Calculated properties

gas-phase reaction Nb(NMe2)5 → NbH(NMe2)4 + MeN=CH2 | transition-state theory on CCSD(T)//PBE0-D3(BJ) (remark: not checked against measurements; the saddle lies below the separated products) | log10 k∞ (s⁻¹) at 200 °C: -3.0 | log10 k∞ (s⁻¹) at 300 °C: -0.2 | log10 k∞ (s⁻¹) at 400 °C: 1.8
bixbyite diindium trioxide, silicon-oxygen pair (Si(In)–Oᵢ), global-minimum configuration found for each charge state | r2SCAN (remark: not checked against measurements) | (+/−) CTL above the VBM: 1.46 eV | shift per unit pressure of the (+1/-1) defect level measured from the valence band edge, E_T − E_V: 29 meV/GPa | pressure coefficient of E_C − ε(+1/-1): 5 meV/GPa
amorphous In-Ga-Zn oxide (In:Ga:Zn = 4:1:1), In atom (neighbours O at 2.11, 2.11, 2.20, 2.21, 2.27 and 2.38 Å; nearest metal In at 3.30 Å; 2.59 Å from the defect) at interstitial H (charge +1; as a hydroxyl; nearest metals In at 2.3 Å, In at 2.6 Å, Zn at 2.6 Å, In at 2.6 Å and In at 2.8 Å) | r2SCAN (remark: not checked against measurements; a learned potential made the glass; without the cell's charged background, about 0.2 eV higher per unit of positive charge; with the core hole its sign may differ) | initial-state In 1s binding energy relative to the average for indium in the defect-free film: -0.17 eV | initial-state In 1s core-level binding energy shift relative to the same atom in the defect-free structure: 0.40 eV
amorphous multicomponent oxide with In, Ga and Zn cations in a mole ratio of 1:2:1, Ga atom (neighbours O at 1.84, 1.91, 1.91 and 1.92 Å; nearest metal In at 3.06 Å; 4.52 Å from the defect) at an O vacancy (charge +1; the missing O was bonded to 1 In, 1 Ga and 1 Zn; nearest metals In at 1.9 Å, Zn at 2.0 Å, Ga at 2.7 Å, Zn at 3.4 Å and Ga at 3.5 Å) | r2SCAN (remark: a learned potential made the glass; it may ionize in a larger cell; this form is never the stable one in HSE06) | s-projected atomic spin population (PAW sphere): 0.004 electrons | p-projected spin density integrated over the atomic PAW sphere: 0.001 electrons | spin-up minus spin-down d occupation in the atom's PAW sphere: 0.001 electrons
wurtzite GaN with 8.33% Lu on the cation sublattice, (0001) monodomain film, in-plane biaxial strain +2%, a single quasi-random Ga₄₄Lu₄N₄₈ configuration | r2SCAN+rVV10 (remark: this method missed its lab check) | effective d33 of a film clamped by its substrate, along the film normal: 4.55 pm/V
gaseous Ru(CO)2(CNMe), name: dicarbonyl(methyl isocyanide)ruthenium | ωB97M-V without VV10//ωB97X-D3(BJ) (remark: not checked against measurements) | α_iso (static, electronic): 17.1 Å³
gas-phase dissociation CoH2F⁺ (rearranged) → CoH2⁺ (rearranged) + F | ωB97M-V//ωB97X-D3(BJ) (remark: not checked against measurements; unsure, as CCSD(T) disagrees) | E_diss at 0 K: 3.47 eV
single Rh adatom on a free-standing pristine 1T-HfS₂ monolayer | rev-vdW-DF2 on r2SCAN+rVV10 geometries (remark: the same calculation in r2SCAN+rVV10 missed its lab check) | binding strength at the deepest site, measured from the isolated atom (positive if bound): 4.64 eV | E_TS − E_free atom for penetration through the sheet: -2.34 eV
monoclinic P21/c Hf₀.₅Zr₀.₅O₂ co-doped with Y (12.5%) and Ta (12.5%) on the cation sublattice, 0 GPa, Hf₁₂Zr₁₂Y₄Ta₄O₆₄ quasirandom supercell, single configuration | r2SCAN (remark: not checked against measurements) | direction-averaged optical permittivity: 4.71
a C vacancy near the interface of SiO2 on the polar faces of 4H-SiC, 3.8 Å into the 4H-SiC from interface 1, the Si face, (0001), of 4H-SiC against SiO2, at a site bonded to 4 Si | HSE06 (remark: one site in one model; this method missed its lab check; includes rebonding) | ε_vert(-1 → -2) − E_VBM of 4H-SiC: 3.25 eV | structural relaxation energy after vertical charging, q = -1 to q = -2: 0.63 eV | ε_vert(-2 → -1) − E_VBM of 4H-SiC: 2.08 eV | structural relaxation energy after vertical charging, q = -2 to q = -1: 0.54 eV | 1D configuration coordinate offset ΔQ, charge states -1/-2: 1.9 amu^½ Å
initially bare Cu(111), then modified (added Cl: 6.1 per nm²), recoil ejection of Cl from the surface, kick along the outward normal to the Cl atom, which has 3 Cl-Cu bonds to the surface and is outermost, 0.66 nm² cell at 0 K | r2SCAN molecular dynamics (remark: this method missed its lab check on differences between elements' cohesive energies; from the kinematics of one elastic head-on hit from behind, so not a sputtering threshold) | E_min for He ions to deliver the threshold recoil: 10.0 eV | E_min for Ne ions to deliver the threshold recoil: 3.94 eV | E_min for Ar ions to deliver the threshold recoil: 3.66 eV | E_min for Kr ions to deliver the threshold recoil: 4.36 eV | E_min for Xe ions to deliver the threshold recoil: 5.44 eV | electron energy E_e required to produce the threshold recoil in a head-on elastic collision: 55.8 keV
amorphous In-Ga-Zn oxide (In:Ga:Zn = 3:1:2), O atom (bonded to 3 In and 1 Zn; 2.88 Å from the defect) at interstitial H (charge -1; as H on metal; nearest metals In at 1.7 Å, In at 3.1 Å, In at 3.3 Å, Ga at 3.6 Å and Zn at 3.7 Å) | r2SCAN (remark: not checked against measurements; a learned potential made the glass; usually not the lowest form at this charge; without the cell's charged background, about 0.2 eV higher per unit of positive charge; with the core hole its sign may differ) | initial-state O 1s binding energy relative to the average for oxygen in the defect-free film: 0.08 eV | initial-state O 1s core-level binding energy shift relative to the same atom in the defect-free structure: -0.30 eV